Calculated properties

r2SCAN+rVV10 predicts that initially bare amorphous HfO2, after adsorbing 15.1 HF per nm² (1.20 nm² cell) (remark: a rebuilt layer, which a real surface needn't reach; from a provisional projection; one patch of a glass that a learned potential made) has a mean F-Hf ICOHP (added F bonded to 1 Hf) of -5.73 eV and a mean F-Hf bond order ICOBI (added F bonded to 1 Hf) of 0.63.